rev-vdW-DF2 predicts that Ir(C2H4) adsorbed on the Ir (211) facet has a total net Bader charge summed over the adsorbate atoms of 0.09 e, an adsorbate-induced work function change, one adsorbate per 1.09 nm² of -0.51 eV and an ω_max of the adsorbate (harmonic) of 3107 1/cm. r2SCAN+rVV10 predicts that trimethyl(pyrrolidino)silane adsorbed on amorphous Si2N2O with 1.7 NH2, 3.4 OH and 3.4 NH per nm² (adsorbed without dissociation, 0.85/nm²) (remark: one small patch, and a learned potential made the glass; the surface is metastable, as it has a lower form) has a q_ads (Bader, net) of 0.03 e and an adsorbate-induced shift of the vacuum level of -0.20 eV. rev-vdW-DF2 gives SiClF2 adsorbate on TaSi2(10-12), Si-terminated a total net Bader charge summed over the adsorbate atoms of -0.43 e, an adsorbate-induced work function change, one adsorbate per 1.53 nm² of 0.58 eV and an ω_max of the adsorbate (harmonic) of 831 1/cm. rev-vdW-DF2 predicts that CH3CCHCCH3 adsorbate on RuAl(100), Al-terminated has a total net Bader charge summed over the adsorbate atoms of -2.21 e, an adsorbate-induced work function change, one adsorbate per 1.07 nm² of 0.24 eV and an ω_max of the adsorbate (harmonic) of 2946 1/cm. r2SCAN+rVV10 predicts that SiPh(OMe)3 adsorbed on bare Cu2O(111) (adsorbed without dissociation, 0.81/nm²) (remark: the surface is metastable, as it has a lower form) has a q_ads (Bader, net) of 0.16 e and an adsorbate-induced shift of the vacuum level of -1.17 eV. rev-vdW-DF2 predicts that MoI adsorbed on the Mo (111) facet has a total net Bader charge summed over the adsorbate atoms of -0.49 e, an adsorbate-induced work function change, one adsorbate per 1.2 nm² of -0.04 eV and an ω_max of the adsorbate (harmonic) of 209 1/cm. r2SCAN+rVV10 gives atomic Cl adsorbed on bare α-Al2O3(0001) (coverage 0.73 per nm²) (remark: the gap nearly closes, so it's sensitive to the cell and method) a q_ads (Bader, net) of -0.78 e, an adsorbate-induced shift of the vacuum level of 0.58 eV and an adsorbate spin magnetic moment from Hirshfeld partitioning (absolute value) of 0.09 Bohr magnetons. r2SCAN+rVV10 predicts that SiH3Cl adsorbed on bare NiSi(010), in the setting Pnma, whose b is the shortest axis (coverage 0.89 per nm², intact) (remark: partly dissociated, with a bond stretched by over 18%; the thin slab distorts; the surface is metastable, as it has a lower form; at best metastable, as a reacted form is lower in r2SCAN+rVV10) has a q_ads (Bader, net) of -0.90 e and a work function change upon adsorption of 0.07 eV. rev-vdW-DF2 gives SiClI adsorbate on NbSi2(10-12), Si-terminated (remark: some starts fell apart, so it may be short-lived) a total net Bader charge summed over the adsorbate atoms of -0.30 e, an adsorbate-induced work function change, one adsorbate per 1.53 nm² of -0.09 eV and an ω_max of the adsorbate (harmonic) of 521 1/cm. r2SCAN+rVV10 predicts that H2O adsorbed on fluorinated bixbyite In2O3(111), with 3.4 bridging F per nm² (coverage 0.56 per nm², intact) has a q_ads (Bader, net) of 0.05 e and an adsorbate-induced shift of the vacuum level of -0.19 eV. r2SCAN+rVV10 gives HBr adsorbed on Si(100)-(2×1), with one F on each dimer atom (coverage 0.85 per nm², intact) a q_ads (Bader, net) of 0.05 e and an adsorbate-induced shift of the vacuum level of -0.23 eV. rev-vdW-DF2 predicts that CH2C(C)C adsorbed on the Ru (0001) facet has a total net Bader charge summed over the adsorbate atoms of -1.06 e, an adsorbate-induced work function change, one adsorbate per 1.02 nm² of -0.20 eV and an ω_max of the adsorbate (harmonic) of 3035 1/cm. rev-vdW-DF2 gives CHCHCHCHCHCHCC adsorbed on the Cu (111) facet a total net Bader charge summed over the adsorbate atoms of -1.14 e, an adsorbate-induced work function change, one adsorbate per 0.9 nm² of -0.88 eV and an ω_max of the adsorbate (harmonic) of 3076 1/cm. r2SCAN+rVV10 predicts that atomic Cl adsorbed on hydroxylated bixbyite Y2O3(111), with 3.1 bridging OH per nm² (coverage of 0.52 nm⁻²) (remark: the gap nearly closes, so it's sensitive to the cell and method) has a q_ads (Bader, net) of -0.83 e, an adsorbate-induced shift of the vacuum level of 0.34 eV and an adsorbate spin magnetic moment from Hirshfeld partitioning (absolute value) of 0.00 Bohr magnetons. r2SCAN+rVV10 predicts that adsorbed CF3 on the NH-terminated TiN(111) surface, with NH groups occupying all of the next N positions (adsorbed without dissociation, 1.08/nm²) (remark: an idealized termination; a bond of the surface opens) has a q_ads (Bader, net) of 0.09 e, a work function change upon adsorption of 0.88 eV and an adsorbate spin magnetic moment from Hirshfeld partitioning (absolute value) of 0.00 Bohr magnetons. r2SCAN+rVV10 gives N2 adsorbed on 4H-SiC(0001), with one OH on each top Si atom (coverage 1.02 per nm², intact) (remark: an idealized termination) a q_ads (Bader, net) of 0.00 e and an adsorbate-induced shift of the vacuum level of 0.00 eV. r2SCAN+rVV10 gives SiH2 on α-quartz SiO2(0001) with 9.7 geminal silanols per nm² (adsorbed without dissociation, 0.70/nm²) a q_ads (Bader, net) of 0.17 e and an adsorbate-induced shift of the vacuum level of 0.27 eV. rev-vdW-DF2 gives Ta(NH)F5/ε-TaN(10-11) (N-terminated surface) (remark: some starts fell apart, so it may be short-lived) a total net Bader charge summed over the adsorbate atoms of -1.79 e, an adsorbate-induced work function change, one adsorbate per 1.12 nm² of 0.64 eV and an ω_max of the adsorbate (harmonic) of 3317 1/cm. r2SCAN+rVV10 gives CH4 adsorbed on a bare CoSi2(111) slab with a Si-Co-Si surface trilayer (adsorbed without dissociation, 0.91/nm²) a q_ads (Bader, net) of -0.02 e and a work function change upon adsorption of -0.04 eV. r2SCAN+rVV10 gives Cl2/H/Si0.5Ge0.5(100)-(2×1) with 1 ML H, i.e. one H per surface dimer atom (adsorbed without dissociation, 0.82/nm²) (remark: one random arrangement of the alloy; at best metastable, as a reacted form is lower in r2SCAN+rVV10) a q_ads (Bader, net) of -0.16 e and an adsorbate-induced shift of the vacuum level of 0.29 eV. rev-vdW-DF2 predicts that CH3CCH2 on the Si-terminated C49-TiSi2(021) surface (a < c < b) has a total net Bader charge summed over the adsorbate atoms of -0.83 e, an adsorbate-induced work function change, one adsorbate per 1.36 nm² of -0.38 eV and an ω_max of the adsorbate (harmonic) of 3077 1/cm. rev-vdW-DF2 predicts that TiH(CH3)Cl2 on Al-terminated gamma-TiAl(110) has a total net Bader charge summed over the adsorbate atoms of -1.71 e, an adsorbate-induced work function change, one adsorbate per 1.37 nm² of 0.15 eV and an ω_max of the adsorbate (harmonic) of 3015 1/cm. r2SCAN+rVV10 predicts that SiCl4 on clean monoclinic HfO2(-111) (adsorbed without dissociation, 0.76/nm²) (remark: at best metastable, as a reacted form is lower in r2SCAN+rVV10) has a q_ads (Bader, net) of 0.05 e and an adsorbate-induced shift of the vacuum level of 0.82 eV. r2SCAN+rVV10 gives HfCl4 on 1 ML Cl-capped Ge(111) (one Cl atop each top Ge) (adsorbed without dissociation, 0.80/nm²) a q_ads (Bader, net) of 0.01 e and an adsorbate-induced shift of the vacuum level of 0.03 eV. r2SCAN+rVV10 predicts that NH3 over Pt(111) partly covered by a (2×2) O adlayer of one-quarter monolayer in fcc threefold hollows (adsorbed without dissociation, 0.94/nm²) has a q_ads (Bader, net) of 0.28 e and a work function change upon adsorption of -0.98 eV. r2SCAN+rVV10 gives O3 on F-terminated monoclinic ZrO2(-111), 18.0 F per nm² (adsorbed without dissociation, 0.75/nm²) (remark: the surface is metastable, as it has a lower form) a q_ads (Bader, net) of 0.02 e and an adsorbate-induced shift of the vacuum level of -0.36 eV. rev-vdW-DF2 gives Co(PF2)(PF3)2 on Al/Co-terminated CoAl(110) (remark: the program warned about an electronic state) a total net Bader charge summed over the adsorbate atoms of -1.24 e, an adsorbate-induced work function change, one adsorbate per 1.6 nm² of 0.55 eV and an ω_max of the adsorbate (harmonic) of 844 1/cm. r2SCAN+rVV10 gives Hf(NEt2)4 adsorbed on hydroxylated anatase TiO2(001), with 4.7 terminal OH per nm² (coverage 0.39 per nm², intact) (remark: the gap nearly closes, so it's sensitive to the cell and method; the real surface's reconstruction is left out; at best metastable, as a reacted form is lower in r2SCAN+rVV10) a q_ads (Bader, net) of 0.19 e and an adsorbate-induced shift of the vacuum level of -0.35 eV. r2SCAN+rVV10 gives C5H5N adsorbed on clean Rh(111) (adsorbed without dissociation, 1.01/nm²) a q_ads (Bader, net) of -0.33 e and a work function change upon adsorption of -0.78 eV. rev-vdW-DF2 predicts that cyclo[CH(SiI2)CHCHCHCH] on Si-terminated PtSi(011) (axes b < a < c) has a total net Bader charge summed over the adsorbate atoms of -0.80 e, an adsorbate-induced work function change, one adsorbate per 1.58 nm² of -0.42 eV and an ω_max of the adsorbate (harmonic) of 3102 1/cm. r2SCAN+rVV10 predicts that CoCp2 adsorbed on bare W(110) (adsorbed without dissociation, 0.88/nm²) (remark: partly dissociated, with a bond stretched by over 18%) has a q_ads (Bader, net) of -1.92 e, a work function change upon adsorption of -1.46 eV and an adsorbate spin magnetic moment from Hirshfeld partitioning (absolute value) of 0.00 Bohr magnetons. rev-vdW-DF2 gives CH3C(O)2CHC(CH3)O adsorbed on the Co (0001) facet a total net Bader charge summed over the adsorbate atoms of -1.78 e, an adsorbate-induced work function change, one adsorbate per 0.85 nm² of -0.94 eV and an ω_max of the adsorbate (harmonic) of 3038 1/cm.